Computed values

When the reaction OH* + phenol → OPh* + H2O on amorphous Al2O3 surface with an OH density of 7.2 nm⁻² (1.11 nm² slab cell, gas phase at 10 Pa) is calculated with transition-state theory on HSE06-D3(BJ)//r2SCAN+rVV10 (remark: r2SCAN+rVV10 missed its lab check on sticking probabilities; one patch of a glass that a learned potential made; the slab has a lower form), the log10 of the back-reaction rate constant in s⁻¹ at 250 °C is 11.1 and the log10 of the reaction probability at 250 °C is -1.2.

When a Ga atom (bonded to 4 O at 1.81 to 1.88 Å) in amorphous form of Ga2O3 (quenched structure 4, no defects) is calculated with HSE06 on r2SCAN geometries (remark: such values missed their lab check; a learned potential made the glass), the gallium-71 quadrupolar coupling C_Q is -20.7 MHz.

We ran transition-state theory on optB88-vdW//r2SCAN+rVV10 on the reaction [C4H9O3P]H* + MoOCl4 → [C4H9O3P]MoOCl3* + HCl at a full inhibitor layer of butylphosphonic acid (bound by BuPO3H2 + OH* → PC4H10O3* + H2O; 3.4 per nm²), less one molecule per cell, on amorphous SiO2 with 4.1 OH per nm² (1.45 nm² cell, gas at 10 Pa) (remark: not checked against measurements; a chelated product may be lower; from a constrained structure, not a true saddle; one patch of a glass that a learned potential made; the products lie above the transition state; the slab has a lower form; with estimated vibrations) and found that its log10(net TOF / s⁻¹) at 250 °C, without competing reactions is -3.7, its log10(net TOF / s⁻¹) at 400 °C, without competing reactions is -1.0 and its log10(net TOF / s⁻¹) at 550 °C, without competing reactions is -0.3.

When cubic Laves phase Al2La in No. 227 is calculated with PBEsol (remark: not checked against measurements), the ρ₀λ product (constant mean free path approximation) is 15.6 ×10⁻¹⁶ Ω m².

When the v_N–Si_N complex in beta-Si3N4 (3-fold Si-coordinated N site (mean distance 1.74 Å) and 3-fold Si-coordinated N site (mean distance 1.74 Å), total magnetic moment 1 μB for q = -1 and 0 μB for q = -2) is calculated with HSE06 (remark: one charge is never the lowest (negative U); such values missed their lab check), the E(q = -1, Req of q = -2) − E(q = -1, Req of q = -1) is 0.78 eV, the SHR in charge state -1, from the geometry of charge state -2 is 17, the ħω_eff, charge state q = -1, along the -1/-2 configuration coordinate is 38 meV, the E(q = -2, Req of q = -1) − E(q = -2, Req of q = -2) is 0.73 eV, the SHR in charge state -2, from the geometry of charge state -1 is 15 and the ħω_eff, charge state q = -2, along the -1/-2 configuration coordinate is 38 meV.

When the gas-phase Nb(CH3O)5 + SiH2Cl2 ligand-exchange product complex before dissociation into Nb(CH3O)4Cl and SiH2ClOCH3 (spin-zero state) is calculated with ωB97M-V//ωB97X-D3(BJ) (remark: not checked against measurements), the enthalpy relative to the separated reactants at 298 K is -122.6 kJ/mol.

We ran RPBE//rev-vdW-DF2 on NH2_ad → NH_ad + H_ad on δ-Ni2Si (100) (Ni-terminated, axes b < a < c) and found that its intrinsic activation energy of the surface step, from the adsorbed reactant is 1.65 eV.

We ran r2SCAN on W substituting for Ga, with H added, near the a-HfO2/a-InGa3Zn2O8 interface (1.5 Å deep in a-InGa3Zn2O8, measured from interface 1) (remark: one site in one model; one charge is only metastable; the glass itself may hold the carrier; includes a wider rearrangement of the stack; the same calculation in HSE06 missed its lab check) and found that its ε(+3/+1) − E_VBM, a-InGa3Zn2O8 is 2.14 eV and its ε(+2/+1) − E_VBM, a-InGa3Zn2O8 is 2.63 eV.

We ran LDA on Al0.83Sc0.17N (wurtzite), O content 6.25% of anion sites, compensating cation vacancies 2.08% of cation sites (unstressed, disorder represented by a single Al39Sc8N45O3 quasirandom cell) (remark: not checked against measurements) and found that its cell length a is 3.165 angstrom and its lattice parameter c is 4.932 angstrom.

We ran ωB97X-D3(BJ) on gaseous SnCl3(OSiMe3)⁺ (doublet, cation of: trichloro(trimethylsiloxo)tin) and found that its Hirshfeld spin population on the trimethylsiloxo ligand is 1.

We ran RPBE//rev-vdW-DF2 on the reaction cyclo[C(CF3)CHC(CF3)OSiO]* → SiOC(CF3)(CHC(CF3)(O))* on Rh(111) (remark: not checked against measurements) and found that its ΔE_rxn (species adsorbed separately) is 0.41 eV.

We ran PW6B95-D3(BJ)//ωB97X-D3(BJ) on the gas-phase reaction Hf(N(CH3)2)3Cp + C6H5OH → Hf(OC6H5)(N(CH3)2)2Cp + HN(CH3)2 (second reactant: a molecular model of a phenolic hydroxyl; surface modeled: an oxidised carbon mask, or a resist) (remark: not checked against measurements) and found that its enthalpy of reaction at 298 K is -83.5 kJ/mol.